r²SCAN gives Be2SnGeP4 in I-4 (absolute temperature 600 K) a third- to second-order force ratio F3/F2 in percent at classical thermal displacements of 21, a percentage of the inverse lifetime of heat-carrying phonons due to four-phonon collisions of 12 and a Wigner coherence term as a percentage of total κL of 1.